Cu2HgGeSe3Te [Cm] | PET-OMAD-S (machine-learned potential) | G_VRH: 20.09 GPa | E_Hill: 54.14 GPa | highest phonon frequency at q = 0 for the cell used in the calculation: 247.6 cm-1 | νH: 0.347 | aggregate compressional wave velocity VP: 3.604 km/s | transverse sound velocity vt of the polycrystalline aggregate: 1.743 km/s
BaY2ZnSe5 [I4/mcm] | PET-MAD-S 1.6 (machine-learned potential) | G_VRH: 30.39 GPa | E_Hill: 77.77 GPa | elastic modulus C11: 91.23 GPa | elastic modulus C12: 44.33 GPa | elastic modulus C13: 35.72 GPa | elastic modulus C33: 116.2 GPa
NaCd2GaO4 [I-42m] | MACE-MPA-0 (machine-learned potential) | G_VRH: 24.02 GPa | E_Hill: 65.31 GPa | elastic modulus C11: 118.1 GPa | elastic modulus C12: 65.22 GPa | elastic modulus C13: 72.09 GPa | elastic modulus C33: 74.30 GPa
RbK2LaI6 [#146] | DFT-PBEsol | G_VRH: 2.48 GPa | E_Hill: 6.84 GPa | elastic modulus C11: 14.18 GPa | elastic modulus C12: 10.10 GPa | elastic modulus C13: 7.31 GPa
TiSeTe [#216] | PET-OMAD-S (machine-learned potential) | G_VRH: 16.87 GPa | E_Hill: 45.07 GPa | elastic modulus C11: 66.72 GPa | elastic modulus C12: 35.15 GPa | elastic modulus C44: 17.64 GPa | νH: 0.336
TiMo2 [#227] | MACE-MPA-0 (machine-learned potential) | G_VRH: 72.15 GPa | E_Hill: 193.9 GPa | elastic modulus C11: 278.4 GPa | elastic modulus C12: 171.6 GPa | elastic modulus C44: 88.27 GPa | highest phonon frequency at q = 0 for the cell used in the calculation: 246.2 cm-1
LaMn2AlGaC [#99] | SevenNet-0 (machine-learned potential) | G_VRH: 48.66 GPa | E_Hill: 129.2 GPa | elastic modulus C11: 178.4 GPa | elastic modulus C12: 112.4 GPa | elastic modulus C13: 93.72 GPa | elastic modulus C33: 167.6 GPa
InGa2Al2P5 [Imm2] | GFN1-xTB (tight binding) | G_VRH: 36.01 GPa | E_Hill: 92.41 GPa | νH: 0.283 | Vickers hardness (empirical model): 5.438 GPa | aggregate compressional wave velocity VP: 5.907 km/s | transverse sound velocity vt of the polycrystalline aggregate: 3.250 km/s
K2CdSnBr6 [R3] | PET-MAD-S 1.6 (machine-learned potential) | G_VRH: 7.28 GPa | E_Hill: 19.79 GPa | elastic modulus C11: 36.74 GPa | elastic modulus C12: 23.21 GPa | elastic modulus C13: 17.41 GPa | elastic modulus C33: 26.82 GPa
TaCu2Al [P4/mmm] | DFT-HSE06 | G_VRH: 76.14 GPa | E_Hill: 196.1 GPa | elastic modulus C11: 248.4 GPa | elastic modulus C12: 104.8 GPa | elastic modulus C13: 127.5 GPa | elastic modulus C33: 180.4 GPa
ZrWTi2Si4 [#6] | PET-OMAD-S (machine-learned potential) | G_VRH: 103.5 GPa | E_Hill: 255.7 GPa | νH: 0.236 | aggregate compressional wave velocity VP: 6.688 km/s | transverse sound velocity vt of the polycrystalline aggregate: 3.933 km/s | elastic-constant Debye temperature TD: 526.3 K
CsYMgSe3 [Cmcm] | PET-OMAD-S (machine-learned potential) | G_VRH: 14.73 GPa | E_Hill: 36.54 GPa | highest phonon frequency at q = 0 for the cell used in the calculation: 340.3 cm-1 | νH: 0.240 | aggregate compressional wave velocity VP: 3.134 km/s | transverse sound velocity vt of the polycrystalline aggregate: 1.832 km/s
Y3CuAl3Sn2 [#189] | MACE-MPA-0 (machine-learned potential) | G_VRH: 37.22 GPa | E_Hill: 94.85 GPa | elastic modulus C11: 104.1 GPa | elastic modulus C12: 54.47 GPa | elastic modulus C13: 47.71 GPa | elastic modulus C33: 123.0 GPa
HfPt2S3Se3 [P3m1] | rVV10 | G_VRH: 30.46 GPa | E_Hill: 75.09 GPa | elastic modulus C11: 152.3 GPa | elastic modulus C12: 40.88 GPa | elastic modulus C13: 22.79 GPa
Be2Hg5Te7 [#160] | DFT-PBEsol | G_VRH: 16.04 GPa | E_Hill: 43.02 GPa | elastic modulus C11: 64.04 GPa | elastic modulus C12: 31.95 GPa | elastic modulus C13: 32.26 GPa | elastic modulus C33: 87.93 GPa
CaPt3B2 [#191] | SevenNet-l3i5 (machine-learned potential) | G_VRH: 37.37 GPa | E_Hill: 104.7 GPa | elastic modulus C11: 248.3 GPa | elastic modulus C12: 141.0 GPa | elastic modulus C13: 137.8 GPa | elastic modulus C33: 255.8 GPa
Sc5GaN6 [#47] | SevenNet-0 (machine-learned potential) | G_VRH: 111.2 GPa | E_Hill: 281.5 GPa | νH: 0.266 | aggregate compressional wave velocity VP: 8.622 km/s | transverse sound velocity vt of the polycrystalline aggregate: 4.870 km/s | elastic-constant Debye temperature TD: 721.4 K
ScInN2 [#129] | PET-OMAD-S (machine-learned potential) | G_VRH: 112.5 GPa | E_Hill: 280.0 GPa | elastic modulus C11: 354.9 GPa | elastic modulus C12: 72.67 GPa | elastic modulus C13: 125.8 GPa | elastic modulus C33: 289.7 GPa
Ba2SeH2 [#139] | MACE-MPA-0 (machine-learned potential) | G_VRH: 19.29 GPa | E_Hill: 49.23 GPa | elastic modulus C11: 75.85 GPa | elastic modulus C12: 12.23 GPa | elastic modulus C13: 20.58 GPa | elastic modulus C33: 71.52 GPa
BaSrIrGa [#160] | PET-MAD-S 1.6 (machine-learned potential) | G_VRH: 7.22 GPa | E_Hill: 19.71 GPa | elastic modulus C11: 67.94 GPa | elastic modulus C12: 38.68 GPa | elastic modulus C13: 5.78 GPa | elastic modulus C33: 24.74 GPa
Zr2S3Se [#156] | GFN1-xTB (tight binding) (remark: doubtful: it relaxed to a cell whose proportions differ from the given one's by over 8%) | G_VRH: 18.24 GPa | E_Hill: 48.94 GPa | elastic modulus C11: 110.1 GPa | elastic modulus C12: 51.29 GPa | elastic modulus C13: 23.04 GPa
Cs4H3Br [#47] | DFT (LDA) | G_VRH: 7.02 GPa | E_Hill: 17.85 GPa | νH: 0.271 | aggregate compressional wave velocity VP: 2.429 km/s | transverse sound velocity vt of the polycrystalline aggregate: 1.362 km/s | elastic-constant Debye temperature TD: 139.7 K
Ga3AlAs2Sb2 [#160] | DFT-PBEsol | G_VRH: 32.42 GPa | E_Hill: 82.06 GPa | elastic modulus C11: 104.2 GPa | elastic modulus C12: 38.17 GPa | elastic modulus C13: 30.59 GPa | elastic modulus C33: 118.0 GPa
Ba3TiSn2O9 [P-3m1] | SevenNet-l3i5 (machine-learned potential) | G_VRH: 92.43 GPa | E_Hill: 229.3 GPa | elastic modulus C11: 273.0 GPa | elastic modulus C12: 86.39 GPa | elastic modulus C13: 82.22 GPa | elastic modulus C33: 278.4 GPa